First-principles data

LDA gives the fluorite-type cobalt disilicide (111) surface (space group Fm$\bar{3}$m, #225) (9.3 Å thick layer) an electronic density of states near the Fermi level (within about 0.2 eV) of 0.675 states/eV per atom.

LDA predicts that 3R-niobium(IV) selenide has an electronic density of states near the Fermi level (within about 0.2 eV) of 0.853 states/eV per atom and an average band velocity magnitude at E$_{F}$ of 2.703 10⁵ m/s.